Calculated properties

| Compound | Symmetry | Case | Theory | Remark | Result |
|---|---|---|---|---|---|
| alpha-TeO2 | P41212 | Ta substitutional on Te (Ta_{Te}) | DD-RSH-CAM | spin-orbit coupling matters here, and is left out; less sure for a partly filled d or f shell; the host's gap may be too wide; this method missed its lab check | charge-state transition level (-1/+1) referenced to the VBM 2.91 eV; charge-state transition level (-1/+1) under the CBM 2.02 eV |
| Cl on O's site in amorphous In-Zn oxide (In:Zn = 1:2) | - | at an O site originally bonded to Zn at 1.95 Å, Zn at 2.03 Å, In at 2.12 Å, In at 2.51 Å, Fermi level at the conduction band minimum, against ½Cl2 and ½O2 | HISS | a learned potential made the glass; not checked against measurements; one site in one model; includes a lasting rearrangement of the glass | energy of formation for charge state -1 2.45 eV |
| Ru | P63/mmc | Ru divacancy | DFT (PBEsol) | the same calculation in r2SCAN missed its lab check on diffusion in compounds, but not in pure metals | formation energy 5.91 eV |
| bixbyite In2O3 | - | H–Zn complex (H_{i}–Zn_{In}), C1-symmetric defect with net charge 0 | RPBE at r2SCAN's lattice | - | d(H–O) at the defect 1.019 angstrom; H···O distance from the defect H atom to the nearest acceptor it points toward 1.584 angstrom |
| third transition state in the aqueous cleavage of the Si-Si bond of SiH2(OH)-SiH2F (a cluster model of silicon) by OH⁻ | - | 3 further explicit waters, etchant at 1 mol/L, associative path; at this point: H transfer | ωB97M-V/SMD//B3LYP-D4 | - | IAO net charge q(Si) of the central atom 1.35 e; net atomic charge of the leaving Si from IAO population analysis 0.49 e |
| hydrogen at a Σ3 (110) twist grain boundary in body-centered cubic molybdenum | - | solute coverage of 1.19 nm⁻² | RPBE | the same calculation in r2SCAN missed its lab check | segregation energy at the most favorable segregation site, referenced to the lowest-energy bulk Mo site (negative means segregation is favorable) -0.52 eV |
| 2H-AlN | - | nitrogen–aluminum divacancy (V_{N}–V_{Al}), charge +3, spin 3/2, about Cs symmetry, nucleus: Al with 4 N at 1.89 to 1.90 Å, 2.84 Å from the atom with the most spin | r2SCAN on HSE06 geometries | a state with opposed spins is lower; the ground state is unsure | ²⁷Al quadrupolar coupling constant 1.05 MHz; net spin within the atom's Voronoi cell -0.003 electrons |
| amorphous phase of In-Ga-Zn-O with 4:2:3 cation stoichiometry | - | In atom (with a share of the trapped electrons; neighbours O at 2.13, 2.18, 2.19 and 2.32 Å; nearest metal In at 2.72 Å; 3.2 Å from the defect) at interstitial H (charge -1; as a hydroxyl; nearest metals Zn at 2.4 Å, Ga at 2.5 Å, Zn at 3.0 Å, In at 3.2 Å and Ga at 3.3 Å) | DFT (r2SCAN) | not checked against measurements; a learned potential made the glass; it may ionize in a larger cell; metals trap two of the electrons, and in HSE06 such forms are almost never as stable as charge +1; includes a lasting rearrangement of the glass; without the cell's charged background, about 0.2 eV higher per unit of positive charge; with the core hole its sign may differ | In 1s BE shift (initial state only) vs. mean In BE of the defect-free film 0.07 eV; initial-state contribution to the In 1s binding energy shift, referenced to the same atom with no defect present -0.51 eV |
| clean Cu(100) surface | - | HfCl4 adsorbed on a full inhibitor layer of (dimethylamino)trimethylsilane (bound by SiMe3(NMe2) → SiC5H14N* + ½ H2; 2.0 per nm²), less one molecule per cell,, A = 1.01 nm² per cell | rev-vdW-DF2//r2SCAN+rVV10 | not checked against measurements | molecular adsorption energy (negative if bound) -1.32 eV |
| gas-phase dissociation TaPhF4 → TaPhF3 + F | - | - | ωB97M-V//ωB97X-D3(BJ) | not checked against measurements | D_0 6.11 eV |
| the gas-phase reaction ZrCl4(NH3) → ZrCl4 + NH3 | - | - | CCSD(T)//PBE0-D3(BJ) | not checked against measurements | DH_298 (bond dissociation enthalpy) 92.4 kJ mol⁻¹ |
| amorphous In-Ga-Zn oxide (In:Ga:Zn = 5:1:3) | - | In atom (bonded to 5 O; 3.89 Å from the defect) at an O vacancy holding two H (charge 0; as two H on metals; the missing O was bonded to 3 In and 1 Zn; nearest metals In at 2.0 Å, In at 2.5 Å, Zn at 2.5 Å, In at 2.7 Å and In at 2.8 Å) | LAK on r2SCAN geometries | such values missed their lab check, which had only other elements; a learned potential made the glass; includes a lasting rearrangement of the glass | indium-115 quadrupolar coupling C_Q 234 MHz |
| alpha-Al2O3 | R-3c | As substitutional on Al (As_{Al}), charge +1, spin 1/2, about C3 symmetry, nucleus: Al with 6 O at 1.85 to 1.97 Å, 3.54 Å from the atom with the most spin, mean of 3 alike | hybrid DFT (HSE06) | this charge is never the stable one; the isotropic part lacks core polarization | ²⁷Al principal hyperfine constant Aii (smallest in magnitude) 2.22 MHz; intermediate-magnitude principal value of the ²⁷Al hyperfine tensor 2.51 MHz; ²⁷Al principal hyperfine constant Aii (largest in magnitude) 4.19 MHz |
| splitting of cyclo[CH(SiCl3)CHCHCHCH] into cyclo[CH(SiCl2)CHCHCHCH] and atomic chlorine on silicon-terminated IrSi(011) (all species adsorbed, axes b < a < c) | - | - | RPBE//rev-vdW-DF2 | not checked against measurements | energy change of the surface reaction, each species adsorbed on its own -0.96 eV |
| elementary step SiCl3OH* + * → SiCl3* + OH* on tetragonal MoSi2(112) with Si termination | - | - | harmonic transition-state theory on optB88-vdW//rev-vdW-DF2 | the same calculation in rev-vdW-DF2 missed its lab check on barriers | log₁₀ of the forward rate constant kf (s⁻¹) at 200 °C 3.5; log₁₀ of the forward rate constant kf (s⁻¹) at 300 °C 4.9; log₁₀ of the forward rate constant kf (s⁻¹) at 400 °C 5.9; 300 °C reverse rate constant per site at unit coverages, log10(k/s⁻¹) -4.1; log10 of the fraction of gas-phase collisions with the surface that lead to reaction at 300 °C -6.7 |
| amorphous phase of In-Ga-Zn-O with 3:2:1 cation stoichiometry | - | Zn atom (bonded to 4 O at 2.03 to 2.11 Å), non-defective cell, melt-quench realization 2 | DFT (r2SCAN) | such values missed their lab check; a learned potential made the glass | nuclear quadrupole coupling constant C_Q of ⁶⁷Zn 15.2 MHz; EFG asymmetry parameter η 0.64 |